Simulation summary

Ti2SiSb3 in P-4m2, Cd(Sb) defect (9-fold site), substitution level 1/12 by rMS-RPBEl (remark: doubtful: the average over energy may be far from the value at the Fermi level itself, and can even change the other way) → average DOS within approximately ±0.4 eV of the Fermi level 0.459 states/eV per atom
CoFeMn2 (100) surface in I4/mmm, 6.9 Å thick layer by MEAM (force field) → γ_surf 1.93 J/m^2
Zn5Au (10-10) surface in P-62m, 12.4 Å thick layer by vdW-DF-C09 (remark: doubtful: it includes the strain energy of another functional's geometry) → γ_surf 1.79 J/m^2
SbAsTe3 in Pnma, sheet, 1 layer by TASK → EA 3.65 eV
GaMo2TiC2 in P63/mmc, Zn(Ga) defect, substitution level 1/8 by DFT-HSE06 → average DOS within approximately ±0.4 eV of the Fermi level 0.319 states/eV per atom
Ir3Nb2Mg (101) surface in P4/mmm, 11.3 Å thick layer by PET-OMat-S (machine-learned potential) → γ_surf 2.21 J/m^2
ordered In0.2Ga0.4Al0.4Sb (010) surface in Cm, 4.4 Å thick layer by HISS → EA 3.62 eV
CuRh3Mg4 in I4/mmm by r2SCAN+rVV10 → theoretical E_g 0.00 eV